{"compound": "monoclinic K₂MnPO₃F₄", "space_group": "P2₁/c", "method": "r2SCAN+U", "shear modulus [GPa]": 12.5, "Young's modulus E [GPa]": 33.3, "negative ratio of transverse to axial strain": 0.33, "calculated density [g cm⁻³]": 2.80, "hydrostatic bulk modulus [GPa]": 32.0, "universal elastic anisotropy (AU)": 0.64}
{"compound": "trigonal PdAs₂O₆", "space_group": "P-31m", "method": "r2SCAN", "shear modulus [GPa]": 86.0, "Young's modulus E [GPa]": 220, "negative ratio of transverse to axial strain": 0.28, "calculated density [g cm⁻³]": 6.15, "hydrostatic bulk modulus [GPa]": 154, "universal elastic anisotropy (AU)": 0.69}
{"compound": "TiFeP", "space_group": "Pnma", "method": "r2SCAN", "shear modulus [GPa]": 111, "Young's modulus E [GPa]": 273, "negative ratio of transverse to axial strain": 0.23, "calculated density [g cm⁻³]": 5.93, "hydrostatic bulk modulus [GPa]": 167, "universal elastic anisotropy (AU)": 0.28}
{"compound": "tetragonal Nd₂Ni₂In", "space_group": "P4/mbm", "method": "r2SCAN", "shear modulus [GPa]": 32.7, "Young's modulus E [GPa]": 85.9, "negative ratio of transverse to axial strain": 0.31, "calculated density [g cm⁻³]": 8.04, "hydrostatic bulk modulus [GPa]": 76.7, "universal elastic anisotropy (AU)": 0.56}
{"compound": "hexagonal Zr₂Co₃Si", "space_group": "P6₃/mmc", "method": "r2SCAN", "shear modulus [GPa]": 92.1, "Young's modulus E [GPa]": 239, "negative ratio of transverse to axial strain": 0.30, "calculated density [g cm⁻³]": 7.87, "hydrostatic bulk modulus [GPa]": 195, "universal elastic anisotropy (AU)": 0.81}
{"compound": "hexagonal Y₃Mg₃CuSi₂", "space_group": "P-62m", "method": "r2SCAN", "shear modulus [GPa]": 54.7, "Young's modulus E [GPa]": 132, "negative ratio of transverse to axial strain": 0.20, "calculated density [g cm⁻³]": 3.99, "hydrostatic bulk modulus [GPa]": 73.5, "universal elastic anisotropy (AU)": 0.59}
{"compound": "monoclinic Sr₃Co₂RhO₉", "space_group": "C2", "method": "r2SCAN+U", "shear modulus [GPa]": 51.8, "Young's modulus E [GPa]": 139, "negative ratio of transverse to axial strain": 0.34, "calculated density [g cm⁻³]": 5.81, "hydrostatic bulk modulus [GPa]": 142, "universal elastic anisotropy (AU)": 1.8}
{"compound": "monoclinic Sc₂MoMn₃", "space_group": "C2/m", "method": "r2SCAN", "shear modulus [GPa]": 47.4, "Young's modulus E [GPa]": 118, "negative ratio of transverse to axial strain": 0.24, "calculated density [g cm⁻³]": 5.73, "hydrostatic bulk modulus [GPa]": 76.2, "universal elastic anisotropy (AU)": 0.16}
{"compound": "BaSrAuSi3", "space_group": "Fmmm", "method": "r2SCAN", "shear modulus [GPa]": 47.4, "Young's modulus E [GPa]": 115, "negative ratio of transverse to axial strain": 0.21, "calculated density [g cm⁻³]": 5.61, "hydrostatic bulk modulus [GPa]": 64.7, "universal elastic anisotropy (AU)": 0.46}
{"compound": "monoclinic Ca₃NiAg", "space_group": "P2₁/m", "method": "r2SCAN", "shear modulus [GPa]": 13.6, "Young's modulus E [GPa]": 36.0, "negative ratio of transverse to axial strain": 0.32, "calculated density [g cm⁻³]": 3.54, "hydrostatic bulk modulus [GPa]": 33.0, "universal elastic anisotropy (AU)": 2.1}
{"compound": "tetragonal Fe₃Co₅", "space_group": "P4/mmm", "method": "r2SCAN", "shear modulus [GPa]": 104, "Young's modulus E [GPa]": 266, "negative ratio of transverse to axial strain": 0.28, "calculated density [g cm⁻³]": 8.49, "hydrostatic bulk modulus [GPa]": 199, "universal elastic anisotropy (AU)": 0.90}
{"compound": "orthorhombic IrZn₂", "space_group": "Cmcm", "method": "r2SCAN", "shear modulus [GPa]": 74.0, "Young's modulus E [GPa]": 195, "negative ratio of transverse to axial strain": 0.32, "calculated density [g cm⁻³]": 13.1, "hydrostatic bulk modulus [GPa]": 182, "universal elastic anisotropy (AU)": 0.38}
{"compound": "Pb4O(PO4)2", "space_group": "P21/c", "method": "r2SCAN", "shear modulus [GPa]": 22.4, "Young's modulus E [GPa]": 54.8, "negative ratio of transverse to axial strain": 0.23, "calculated density [g cm⁻³]": 7.14, "hydrostatic bulk modulus [GPa]": 32.2, "universal elastic anisotropy (AU)": 0.73}
{"compound": "TaRuRhGa", "space_group": "I-4m2", "method": "r2SCAN", "shear modulus [GPa]": 105, "Young's modulus E [GPa]": 277, "negative ratio of transverse to axial strain": 0.31, "calculated density [g cm⁻³]": 12.9, "hydrostatic bulk modulus [GPa]": 249, "universal elastic anisotropy (AU)": 0.42}
{"compound": "hexagonal Mg₂Co₃Si", "space_group": "P6₃/mmc", "method": "r2SCAN", "shear modulus [GPa]": 80.9, "Young's modulus E [GPa]": 200, "negative ratio of transverse to axial strain": 0.24, "calculated density [g cm⁻³]": 5.31, "hydrostatic bulk modulus [GPa]": 127, "universal elastic anisotropy (AU)": 0.09}
{"compound": "monoclinic InSCl", "space_group": "P2₁/c", "method": "r2SCAN+rVV10", "shear modulus [GPa]": 14.5, "Young's modulus E [GPa]": 36.9, "negative ratio of transverse to axial strain": 0.27, "calculated density [g cm⁻³]": 4.12, "hydrostatic bulk modulus [GPa]": 21.8, "universal elastic anisotropy (AU)": 3.4}